Simulation summary

LaSbO4 in C2/c
functional: GGA-PBEsol
polycrystalline shear modulus in the Voigt-Reuss-Hill approximation: 62.85 GPa
VRH Young's modulus: 162.8 GPa
Voigt-Reuss-Hill Poisson ratio ν_VRH: 0.295
longitudinal sound velocity v_l (polycrystalline): 5.765 km/s
isotropic aggregate V_S: 3.107 km/s

MgVCo2 in P4/mmm
functional: PET-OMat-S (machine-learned potential)
polycrystalline shear modulus in the Voigt-Reuss-Hill approximation: 65.38 GPa
VRH Young's modulus: 167.3 GPa
C11: 212.4 GPa
C12: 85.75 GPa
C13: 93.22 GPa
C33: 173.4 GPa

Mg5Pd6Sn in P2/m
functional: SevenNet-0 (machine-learned potential)
remark: doubtful
polycrystalline shear modulus in the Voigt-Reuss-Hill approximation: 18.05 GPa
VRH Young's modulus: 51.03 GPa
Voigt-Reuss-Hill Poisson ratio ν_VRH: 0.413
longitudinal sound velocity v_l (polycrystalline): 4.079 km/s
isotropic aggregate V_S: 1.566 km/s
elastic-constant Debye temperature T_D: 207.6 K

V4AuAlC2 in P-6m2
functional: PET-MAD-S 1.6 (machine-learned potential)
polycrystalline shear modulus in the Voigt-Reuss-Hill approximation: 104.0 GPa
VRH Young's modulus: 258.7 GPa
C11: 294.4 GPa
C12: 79.01 GPa
C13: 116.1 GPa
C33: 306.6 GPa

GeS2 in P2_1/c
functional: PET-MAD-S 1.6+D3(BJ) (machine-learned potential)
polycrystalline shear modulus in the Voigt-Reuss-Hill approximation: 9.82 GPa
VRH Young's modulus: 24.46 GPa
Voigt-Reuss-Hill Poisson ratio ν_VRH: 0.245
experimental value: GeS2 (amorphous): shear modulus = 6.06 GPa (glass, listed for glass transition range), Young's modulus = 20 GPa

CoPS in Pmn2_1
functional: PET-OMat-S (machine-learned potential)
polycrystalline shear modulus in the Voigt-Reuss-Hill approximation: 103.6 GPa
VRH Young's modulus: 251.0 GPa
Voigt-Reuss-Hill Poisson ratio ν_VRH: 0.211
longitudinal sound velocity v_l (polycrystalline): 7.551 km/s
isotropic aggregate V_S: 4.568 km/s
elastic-constant Debye temperature T_D: 629.8 K

MgAl2B6 in P6/mmm
functional: SevenNet-l3i5 (machine-learned potential)
polycrystalline shear modulus in the Voigt-Reuss-Hill approximation: 54.57 GPa
VRH Young's modulus: 148.3 GPa
C11: 437.1 GPa
C12: 150.1 GPa
C13: 35.37 GPa
C33: 313.2 GPa

Tl4NiPtBr8 in I4/mmm
functional: SevenNet-l3i5 (machine-learned potential)
polycrystalline shear modulus in the Voigt-Reuss-Hill approximation: 5.80 GPa
VRH Young's modulus: 15.07 GPa
highest Gamma-point phonon wavenumber of the calculated cell: 237.2 1/cm
mixing enthalpy with respect to P4/mmm Tl2PtBr4 and P4/mmm Tl2NiBr4: 0.112 meV/atom
Voigt-Reuss-Hill Poisson ratio ν_VRH: 0.298
longitudinal sound velocity v_l (polycrystalline): 1.910 km/s